Computed values

We ran rVV10 on ordered GaTe0.5S0.5 in P63mc (under 3 GPa) and found that its minimum optical phonon frequency ω_min at the Γ point (imaginary modes negative) is 24.98 cm^-1. When BaMn2PAs in I4mm is calculated with SevenNet-0 (machine-learned potential), the formation energy from the elements is -0.72 eV/atom. When SrPdAlSi2 in I-4m2 is calculated with r²SCAN, the phonon-induced electrical resistivity parallel to the basal plane at 300 K is 18.73 μΩ cm, the c-axis electron-phonon resistivity at 300 K is 28.95 μΩ cm, the electron-phonon coupling constant λ is 0.423 and the electronic mean free path at T = 300 K is 10.21 nm. We ran PBEsol on BaAl2PbO6 in R-3 (remark: without LO-TO splitting) and found that its highest-frequency Γ mode without LO–TO splitting is 586 cm^-1. When AgInSe2 in P3m1 is calculated with HSE06, the N(E) within ~0.2 eV of EF is 0.093 states/eV per atom. We ran BEEF-vdW on CdZn2S3 in Cc and found that its computed energy band gap is 1.64 eV. When Pb4HgS3Se2 in R3m is calculated with HSE06, the atomic volume is 26.6 Å³/atom. When B2PAs in I-42d is calculated with r²SCAN, the θD from the mean sound velocity is 853.0 K. When InN in F-43m (+1.6% biaxial strain in the (001) plane, other dimensions held) is calculated with optB88-vdW, the E_strained − E_unstrained is 6.151 meV atom⁻¹ and the average in-plane normal stress (+ tensile, − compressive) is 3.940 GPa. When Mn5CoPt2 in I4/mmm is calculated with PBEsol (remark: doubtful), the N(E) within ~0.4 eV of EF is 1.095 states/eV per atom, the spin polarisation of the electronic states near the Fermi level is 22.56 %, the GH is 161.8 GPa, the polycrystalline Young's modulus (Hill) is 388.8 GPa, the highest zone-center phonon frequency of the computed cell is 289.2 cm^-1 and the maximum local spin moment is 2.517 μB. When zinc-blende ZnSe in F-43m (uniaxially strained by +2.25% along [110]) is calculated with PBEsol, the E_strained − E_unstrained is 2.691 meV atom⁻¹ and the uniaxial stress (tension positive) is 1.705 GPa. When BaHfSb2O8 in P-3m1 is calculated with PBEsol, the bulk modulus K is 62 GPa.